Computed values

At the HSE06 (relaxed in HSE06) level, H interstitial in amorphous In-Al-Zn-O (In:Al:Zn = 3:1:2) (154-atom sample no. 4, Fermi level at the conduction band minimum, against ½H2) (remark: a learned potential made the glass; not checked against measurements) shows an E_form (q = +1, most stable site) of -1.17 eV and a formation energy at the most stable site in charge state -1 (hydride only at charge -1) of 0.81 eV.
At the r2SCAN+rVV10 level, a C atom (in C6H16N2Zr; bonded to 3 H and N; one of 2 alike) of the adsorbed product of the step O-H* + O-Zr(NEtMe)3* → (O)2Zr(NEtMe)2* + HNEtMe (earlier: Zr(NEtMe)4 binds at O-H and loses NEtMe as HNEtMe) on amorphous InGaZnO4 with 6.9 OH per nm² (coverage 0.86 per nm²) (remark: one small patch, and a learned potential made the glass; the surface is metastable, as it has a lower form; the product may have lower forms) shows a smallest bonded C–H distance of 1.10 Å, a longest C–H bond length of 1.11 Å, an interatomic distance between bonded C and N atoms of 1.45 Å and a Δz above the uppermost heavy atom of the adsorbate-free surface of 0.2 Å.
According to DFT-r2SCAN, As on the O site in m-ZrO₂ (on the O site with 3 Zr neighbours at a mean 2.09 Å, net spin 1 μB at charge +6 and 0 μB at charge +5, in a metastable form at charge +5) (remark: it has rearranged away from the named sites; one charge is never the lowest (negative U); an unsure charge correction; this method missed its lab check) has an E(6+/5+) - E_VBM of 0.38 eV and an E_CBM - E(6+/5+) of 3.77 eV.
According to LAK ΔSCF on r2SCAN geometries, an O atom (neighbours Zn at 2.09 Å (which has 3 O), In at 2.11 Å (5 O), In at 2.11 Å (5 O), In at 2.33 Å (6 O); 2.56 Å from the defect) at interstitial H (charge -1; as H on metal; nearest metals Zn at 1.6 Å, In at 1.9 Å, In at 2.8 Å, Ga at 3.1 Å and In at 3.4 Å) in a-InGaZnO (In:Ga:Zn = 3:2:1) (remark: not checked against measurements; a learned potential made the glass; usually not the lowest form at this charge; includes a lasting rearrangement of the glass; without the cell's charged background, about 0.2 eV higher per unit of positive charge) has a core-electron binding energy shift ΔCEBE of O 1s from the O mean in the defect-free film of 0.10 eV.
At the PBE0-D3(BJ)//ωB97X-D3(BJ) level, an intermediate of the gas-phase ligand exchange YCp3 + Al(CH3)3 → Y(CH3)Cp2 + Al(CH3)2Cp (singlet, with both the old and the new bonds) (remark: not checked against measurements) shows an enthalpy change from the free reactants at 298 K of -33.3 kJ/mol.
According to DFT-HSE06, Nb on Al's site in InAlP2 [P-4m2] has a distance between Nb and its nearest neighbor P in the +2 charge state of 2.39 Å, a Nb off-site displacement, q = +2 of 0.01 Å, a distance between Nb and its nearest neighbor P in the +1 charge state of 2.43 Å, a Nb off-site displacement, q = +1 of 0.00 Å, a distance between Nb and its nearest neighbor P in the 0 charge state of 2.47 Å and a Nb off-site displacement, q = 0 of 0.01 Å.
According to DFT-r2SCAN, Al on the La site neighboring F on the O site in A-La₂O₃ (charge +1, at a 6-fold site of O, Cs symmetry, local vibrational mode: the highest of 4, mainly a stretch of O-Al) (remark: its lab check passed, but had no case like this) has a ¹⁶O → ¹⁸O isotope shift of the harmonic frequency for an O atom 1.80 Å from the defect Al atom of -6.6 cm⁻¹.
According to r2SCAN+rVV10//rev-vdW-DF2, the reaction Ni(iPr-amd)2(g) + 1/2 [AlCl3]2(g) + 1/2 H2(g) → NiAl(s) + 2 CH3CH(CH3)NC(CH3)NC(CH3)CH3(g) + 3 HCl(g) (iPr-amd: N,N'-diisopropylacetamidinate) (remark: this method missed its lab check, putting depositions too far uphill) has a ΔE_elec of reaction of 3.56 eV, a reaction free energy ΔG(T = 200 °C, pi = 1 bar for each gas) of 0.81 eV, a reaction free energy ΔG(T = 300 °C, pi = 1 bar for each gas) of 0.30 eV and a reaction free energy ΔG(T = 400 °C, pi = 1 bar for each gas) of -0.19 eV.
According to DFT-r2SCAN, La solute in cubic intermetallic ScAl [Pm-3m, no. 221] (rich limits set by the pure elements or spontaneous vacancies, ignoring other compounds) (remark: this method missed its lab check; may not be converged with the cell's size; this route is in doubt) has an equilibrium activation energy for diffusion by the Sc vacancy mechanism, relative to its most stable site (Sc-rich limit) of 2.85 eV, an activation energy for Al-vacancy-mediated diffusion at equilibrium under Sc-rich conditions, referenced to the most stable site of 3.30 eV, an activation energy for Sc-vacancy-mediated diffusion at equilibrium under Al-rich conditions, referenced to the most stable site of 1.87 eV and an equilibrium activation energy for diffusion by the Al vacancy mechanism, relative to its most stable site (Al-rich limit) of 6.26 eV.
At the r2SCAN+rVV10 level, an N atom (in C4H12NSi; bonded to 2 C and Si, and to Ga of the surface) of reacted SiMe2(NMe2)2 (split into C4H12NSi (on Ga and O) and C2H6N (on Ga)) on bare (010) β-Ga₂O₃ (coverage 0.73 per nm²) (remark: the surface is metastable, as it has a lower form; other products may be lower) shows an interatomic distance between bonded N and C atoms of 1.49 Å, an interatomic distance between bonded N and Si atoms of 1.84 Å, a bond length between adsorbate N and surface Ga of 2.14 Å and a Δz above the uppermost heavy atom of the adsorbate-free surface of 1.7 Å.
According to r2SCAN+rVV10, a short-circuited TiN(111)/HfO₂(001)/TiN(111) capacitor with a polar Pca2_1 film and Ti-terminated electrodes (8 cation planes thick, rock-salt TiN strained to fit the film, abrupt single-domain model, polarization counted from cubic fluorite, with 1 O added for each outermost cation at its top interface, polarized away from the top interface) (remark: the same calculation in HSE06 missed its lab check) has an n-type SBH (polarization away from the interface) of 1.54 eV, an electron Schottky barrier height with polarization pointing toward the interface of 1.30 eV, a hole SBH at the interface on the tail side of the polarization vector of 3.41 eV and a Schottky barrier for holes ΦBp (P toward the contact) of 3.65 eV.
According to PBEsol at r2SCAN's lattice, Be on the Ga site neighboring Mn on the Ga site in wurtzite GaN [P6₃mc, no. 186] (charge +1, Cs symmetry, local vibrational mode: the 3rd highest of 3 found about its light atoms, in a phonon gap) (remark: its lab check passed, but had no case like this) has a harm. freq. of 417 cm⁻¹.